Computed values

| compound | symmetry | experiment | method | result |
|---|---|---|---|---|
| Au4CdK2S4 | Ibam | Au4CdK2S4 (orthorhombic): band gap 2.79 eV | HSE | calculated direct gap Eg^dir 3.02 eV; calculated band gap with SOC 2.72 eV; calculated Eg^dir (with SOC) 2.88 eV |
| La2GeI2 | P-3m1 | - | r2SCAN+rVV10 | average atomic basin volume of lanthanum from Bader analysis 24.2 Å³; average atomic basin volume of germanium from Bader analysis 38.3 Å³; average atomic basin volume of iodine from Bader analysis 50.2 Å³ |
| HgMnO3 | P-1 | - | r2SCAN+U | hole mass 13° off the c-axis 3.4 m₀; mh* (19° from b) 5.7 m₀; hole effective mass mh* at 5° from the (100) normal 6.0 m₀ |
| K2SeO4 | Pnma | - | r2SCAN + spin-orbit coupling | spin-splitting energy ΔE (VB) 0.00 meV; linear spin-splitting coefficient for holes 0.00 eV Å; energy separation of the spin-split conduction bands 0.00 meV; conduction-band spin-splitting coefficient α 0.00 eV Å |
| tetragonal spinel Mn2CoO4 | - | - | r2SCAN+U | magnitude of e²qQ/h at the Mn site 13.7 MHz; highest NQR transition frequency for Mn 3.94 MHz; oxygen electric field gradient (Vzz) -3.34 ×10²¹ V/m²; quadrupole asymmetry parameter for oxygen 0.32; magnitude of e²qQ/h at the O site 2.07 MHz; highest NQR transition frequency for O 0.608 MHz |
| Rb3Ac2PuS6 | C2/m | - | r2SCAN+rVV10 | electron effective mass along b 17 m₀ |
| BiCs3F6 | P21/c | - | r²SCAN | V/N 24.8 A^3/atom |
| Nb2TaTi | F-43m | - | r²SCAN | calculated band gap with SOC 0.00 eV |